PBEsol gives zinc blende Ga0.75Sc0.25N with Lu on 4.17% of the cation sites (stress-free, one quasi-random Ga34Sc12Lu2N48 cell) (remark: not checked against measurements) an energy relative to the wurtzite-type (B4) structure of 55.8 meV per formula unit.

HSE06 on r2SCAN+rVV10 geometries gives rocksalt-structured AlN with substitutional Gd at a cation fraction of 4.17% (σ = 0, single SQS configuration, Al46Gd2N48) (remark: the same calculation in r2SCAN+rVV10 missed its lab check) an energy relative to the wurtzite-type (B4) structure of 350.9 meV per formula unit.

LDA gives B3-type GaN with In at 4.17% cation-site occupancy (σ = 0, single SQS configuration, Ga46In2N48) (remark: not checked against measurements) an energy relative to the wurtzite-type (B4) structure of 10.9 meV per formula unit.

LDA predicts that layered hexagonal (held flat) AlN with La on 8.33% of the cation sites, with the dopants filling adjacent basal planes in turn (stress-free, Al44La4N48 cell) (remark: not checked against measurements) has an energy relative to the wurtzite-type (B4) structure of 262.6 meV per formula unit.